formula & symmetry & system & functional & remark & result \\
\hline
Al & Fm-3m & atomic nitrogen adsorbed on the (111) surface, unreconstructed stepped (332) surface with 13.1 Å wide terraces separated by close-packed, {111}-microfaceted B steps, one N every 8.5 Å along the step direction & r2SCAN+rVV10 on rescaled PBEsol geometries & this method missed its lab check & energy gain on moving from the preferred terrace site to the preferred step site (positive if more stable at the step) 0.15 eV; ΔE_step per unit step length (N, terrace → step) -18 meV/Å; base-10 logarithm of the occupation of the most favourable step site relative to the most favourable terrace site (dilute Boltzmann approximation, 25 °C) 2.5; base-10 logarithm of the occupation of the most favourable step site relative to the most favourable terrace site (dilute Boltzmann approximation, 200 °C) 1.6; base-10 logarithm of the occupation of the most favourable step site relative to the most favourable terrace site (dilute Boltzmann approximation, 400 °C) 1.1 \\
Cu & Fm-3m & bismuth as a solute on the (111) face, unreconstructed stepped (332) surface with 11.7 Å wide terraces separated by close-packed, {111}-microfaceted B steps, one Bi every 7.6 Å along the step direction & RPBE on rescaled PBEsol geometries & the same calculation in r2SCAN+rVV10 missed its lab check; sensitive to the k-mesh & energy gain on moving from the preferred terrace site to the preferred step site (positive if more stable at the step) 0.41 eV; ΔE_step per unit step length (Bi, terrace → step) -52 meV/Å; base-10 logarithm of the occupation of the most favourable step site relative to the most favourable terrace site (dilute Boltzmann approximation, 25 °C) 6.9; base-10 logarithm of the occupation of the most favourable step site relative to the most favourable terrace site (dilute Boltzmann approximation, 200 °C) 4.3; base-10 logarithm of the occupation of the most favourable step site relative to the most favourable terrace site (dilute Boltzmann approximation, 400 °C) 3.0 \\
Ir & Fm-3m & solute W on the (111) surface, unreconstructed, with the B step (close-packed, with a triangular microfacet), on the vicinal (332) surface with terraces 12.5 Å wide, one W per 8.1 Å of step & r2SCAN+rVV10 on rescaled PBEsol geometries & this method missed its lab check & energy gain on moving from the preferred terrace site to the preferred step site (positive if more stable at the step) 0.46 eV; ΔE_step per unit step length (W, terrace → step) -56 meV/Å; base-10 logarithm of the occupation of the most favourable step site relative to the most favourable terrace site (dilute Boltzmann approximation, 25 °C) 7.8; base-10 logarithm of the occupation of the most favourable step site relative to the most favourable terrace site (dilute Boltzmann approximation, 200 °C) 4.9; base-10 logarithm of the occupation of the most favourable step site relative to the most favourable terrace site (dilute Boltzmann approximation, 400 °C) 3.4 \\